Crystal & Space group & System & Method & Remark & Result \\
\hline
Nb$_2$N & P$\bar{3}$1m & vacancy-mediated Pt diffusion, Nb-site substitutional–vacancy pair, vacancy also on the Nb site & r²SCAN & - & net Bader charge of the Pt atom in the transition state -1.07 e; magnetic moment of Pt at the transition state 0 Bohr magnetons; defect relaxation volume in the saddle-point configuration 0.1 Å^3; minimum Pt-N distance at the transition state 2.31 Å; minimum Pt-Nb distance at the transition state 2.66 Å \\
bare (111)-oriented platinum surface & - & surface Pt atom (bonded to H and 9 Pt; 0.1 Å above the adsorbate-free surface's top heavy atom; one of 3 alike) beside the adsorbed product of the step N2H4 → NHNH2* + H* (N2H4 dissociates at a bond to H), adsorbed at an areal density of 0.94/nm² & r2SCAN on r2SCAN+rVV10 geometries & the program warned about the relaxation's electronic state; the product may have lower forms & Bader effective charge of platinum in the ground state -0.03 e; Q$_{Bader}$ of Pt (final state, incl. core-hole charge) 0.03 e \\